The band of the symmetric C-H stretch of CH3 bonded to C (one mode per cell) at the reacting site after the step O-H* + O-Si(nPr)Cl2* → (O)2Si(nPr)Cl* + HCl (earlier: Si(nPr)Cl3 binds at O-H and loses Cl as HCl) on amorphous SiO₂ surface carrying 4.1 × 10¹⁴ OH/cm² (1.5 nm² surface cell) was studied in rev-vdW-DF2 (remark: not checked against measurements; one small patch, and a learned potential made the glass; the product may have lower forms), where its IR intensity per cell with the field normal to the surface equals 8.9 km/mol. The band of the bend of OH bonded to two Hf (the highest in wavenumber of 6 such; one mode per cell) at the reacting site after the step O-H* + TaCl5 → O-TaCl4* + HCl on hydroxylated monoclinic HfO2(-111), with 2.3 terminal OH and 2.3 bridging OH per nm² (1.3 nm² cell) was studied in PBEsol (remark: not checked against measurements; the product may have lower forms), where its IR intensity per cell with the field normal to the surface equals 0.5 km/mol. Within r2SCAN+rVV10, the band of the antisymmetric Si-H stretch of SiH3 bonded to Si (one mode per cell) at the reacting site before the step SiH3* → SiH* + H2(g) (at two bonded surface atoms (Si-SiH3 and Si-H)) on otherwise H-covered Si(110) (1.3 nm² cell) (remark: not checked against measurements) is found to have an IR intensity per cell with the field normal to the surface of 0.1 km/mol. Within rev-vdW-DF2, the band of the C-H stretch of CH bonded to two C, Pt and Ru (4 modes per cell) at the reacting site after the step Pt(MeCp)Me3 → C9H15Pt* + H* (Pt(MeCp)Me3 dissociates at a C-H bond of the ring's methyl) on adsorbate-free Ru(0001) (1.0 nm² surface cell) (remark: not checked against measurements; the product may have lower forms) is found to have an IR intensity per cell with the field normal to the surface of 0.5 km/mol. Within r2SCAN+rVV10, the band of the O-H stretch of OH bonded to Ga and In (one mode per cell) at the reacting site after the step O-H* + AlMe3 → O-AlMe2* + CH4 on amorphous InGaZnO₄ surface carrying 6.9 × 10¹⁴ OH/cm² (1.2 nm² surface cell) (remark: not checked against measurements; one small patch, and a learned potential made the glass; the product may have lower forms) is found to have an IR intensity per cell with the field normal to the surface of 28 km/mol. The band of the rock of CH3 bonded to Ga and Mo (the higher in wavenumber of 2 such; one mode per cell) at the reacting site after the step GaMe3 → GaMe2* + Me* on adsorbate-free Mo(110) (1.1 nm² surface cell) was studied in PBEsol (remark: not checked against measurements; the product may have lower forms), where its IR intensity per cell with the field normal to the surface equals 0.0 km/mol. The band of the rock of CH3 bonded to Si (mixed with the antisymmetric Si-C stretch of CH3 bonded to Si; the 2nd highest in wavenumber of 3 such; 2 modes per cell) at the reacting site after the step SiMe3(NMe2) → SiMe3* + NMe2* on adsorbate-free Cu(111) (0.9 nm² surface cell) was studied in r2SCAN+rVV10 (remark: not checked against measurements; the product may have lower forms), where its IR intensity per cell with the field normal to the surface equals 0.1 km/mol. Within PBEsol, the band of the symmetric Mo-C stretch of C bonded to Mo and O (one mode per cell) at the reacting site after the step Mo(CO)6 → Mo(CO)5* + CO* on bare Al(111) (1.1 nm² cell) (remark: not checked against measurements; the product may have lower forms) is found to have an IR intensity per cell with the field normal to the surface of 1.1 km/mol. The band of the skeletal bend at CH bonded to two C and Ir (mixed with the antisymmetric Ir-C stretch of CH bonded to two C and Ir; the 3rd highest in wavenumber of 4 such; one mode per cell) at the reacting site after the step RuCp2 → Ru(C5H5)* + C5H5* on bare Ir(111) (1.0 nm² cell) was studied in PBEsol (remark: not checked against measurements; the product may have lower forms), where its IR intensity per cell with the field normal to the surface equals 0.0 km/mol. The band of the symmetric N-C stretch of CH3 bonded to N (3 modes per cell) at the reacting site after the step S-H* + Hf(NMe2)4 → S-Hf(NMe2)3* + HNMe2 on Ge(100)-2×1 saturated with one SH and one H per dimer (SH groups aligned on one side of the row) (1.3 nm² surface cell) was studied in rev-vdW-DF2 (remark: not checked against measurements; the product may have lower forms), where its IR intensity per cell with the field normal to the surface equals 28 km/mol. Within PBEsol, the band of the N-H stretch of weakly hydrogen-bonded NH bonded to two Si (one mode per cell) at the reacting site before the step N-H* + N-HfCl3* → (N)2HfCl2* + HCl (earlier: HfCl4 binds at N-H and loses Cl as HCl) on β-Si3N4(0001) with 6.0 NH2 and 6.0 NH per nm² (1.5 nm² cell) (remark: not checked against measurements; rough, from few k-points) is found to have an IR band intensity per simulation cell (sum over both field directions parallel to the surface) of 85 km/mol. Within PBEsol, the band of the antisymmetric Hf-Cl stretch of Cl bonded to Hf and Rh (one mode per cell) at the reacting site after the step HfCl4 → HfCl3* + Cl* on adsorbate-free Rh(111) (1.0 nm² surface cell) (remark: not checked against measurements; the product may have lower forms) is found to have an IR intensity per cell with the field normal to the surface of 0.6 km/mol.